With r2SCAN+U+rVV10, we obtain for MnKCl<sub>4</sub> (C2/c) a mean local plus induced spin moment per Mn atom of 4 μB.
With DFT-r2SCAN, we obtain for NbPt2Be (P4/mmm) a formation enthalpy of -0.78 eV atom⁻¹.
With r2SCAN+rVV10, we obtain for C<sub>16</sub>H<sub>12</sub>BrNO (P-1) a formation enthalpy of -0.08 eV atom⁻¹.
With DFT-r2SCAN, we obtain for In<sub>2</sub>ZnSr<sub>4</sub> (R-3m) a ρλ along the worst axis of 42.5 ×10⁻¹⁶ Ω m² and a degree of transport spin polarisation of -16 %.
Calculations on PdMgSr (P4/nmm) with DFT-r2SCAN yield an avg. Bader vol. (Sr) of 22.7 Å3, an avg. Bader vol. (Mg) of 8.1 Å3 and an avg. Bader vol. (Pd) of 46.0 Å3.
Calculations on Ta4CrMn3 (P4/mmm) with DFT-r2SCAN yield an ω<sub>p</sub> of 4.31 eV, a Fermi-surface rms average of v<sub>F</sub> of 5.59 ×10⁵ m/s, a ρλ of 15.7 ×10⁻¹⁶ Ω m², a smallest intraband plasma frequency of 3.78 eV, a Drude plasma energy (maximum over directions) of 4.55 eV and a resistivity × MFP along the best axis of 14.1 ×10⁻¹⁶ Ω m².
With DFT-r2SCAN, we obtain for IrMoHf<sub>2</sub> (P4/mmm) a mean atomic volume of 17.5 Å³ per atom.
With r2SCAN+rVV10, we obtain for KNa3Au2Sb2 (Pm) a 5p orbital population per Sb atom (occupied states) of 4.3 and an occupied Sb 5p band centre relative to the VBM of -1.63 eV.
Calculations on monoclinic TaCuLi₄O₆ (C2) with DFT-r2SCAN yield a mean local plus induced spin moment per Cu atom of 2 μB.
With DFT-r2SCAN, we obtain for HgPdGd (P-62m) an orbital-resolved DOS at E<sub>F</sub> for Gd 5d (eV⁻¹ per Gd atom) of 0.97, an orbital-resolved DOS at E<sub>F</sub> for Gd 4f (eV⁻¹ per Gd atom) of 0.062, an orbital-resolved DOS at E<sub>F</sub> for Pd 4d (eV⁻¹ per Pd atom) of 0.14 and an orbital-resolved DOS at E<sub>F</sub> for Hg 5d (eV⁻¹ per Hg atom) of 0.020.
With DFT-r2SCAN, we obtain for Zr3RhAl3Si2 (P-62m) a ρλ along the worst axis of 47.0 ×10⁻¹⁶ Ω m².
Calculations on Al<sub>2</sub>Pt<sub>9</sub>Co (P4/mmm) with DFT-r2SCAN yield an ω<sub>p</sub> of 4.82 eV, a Fermi-surface rms average of v<sub>F</sub> of 4.31 ×10⁵ m/s, a ρλ of 9.85 ×10⁻¹⁶ Ω m², a smallest intraband plasma frequency of 4.21 eV, a Drude plasma energy (maximum over directions) of 5.10 eV and a resistivity × MFP along the best axis of 8.86 ×10⁻¹⁶ Ω m².
With r2SCAN+U shifted to the HSE06 gap, we obtain for Ni<sub>2</sub>NaH<sub>3</sub>S<sub>2</sub>O<sub>10</sub> (C2/m) a direct absorption edge (α = 1 μm⁻¹) of 5.72 eV, a theoretical offset of the absorption onset above the band gap of 0.62 eV, a direct absorption edge (α = 10 μm⁻¹) of 6.22 eV, a coefficient of direct absorption for 589 nm light of 0.00 per μm and an ideal PCE at 0.5 μm absorber thickness (direct transitions only) of 0.0 %.
With DFT-r2SCAN, we obtain for MgAc<sub>2</sub>Yb (Fm-3m) a N(E<sub>F</sub>) with SOC of 1.18 per eV per atom.
With r2SCAN+U, we obtain for MnNa<sub>2</sub>P<sub>5</sub>O<sub>15</sub> (P2<sub>1</sub>/m) a 3d orbital population per Mn atom (occupied states) of 4.8, an occupied Mn 3d band centre relative to the VBM of -3.37 eV, a 3p orbital population per P atom (occupied states) of 1.1, an occupied P 3p band centre relative to the VBM of -6.03 eV, a 2p orbital population per O atom (occupied states) of 5.0 and an occupied O 2p band centre relative to the VBM of -3.22 eV.
Calculations on C<sub>28</sub>H<sub>20</sub>N<sub>2</sub> (P-1) with DFT-HSE06 yield a theoretical direct gap E<sub>g</sub>^dir of 2.29 eV and a theoretical E<sub>g</sub> (with SOC) of 2.24 eV.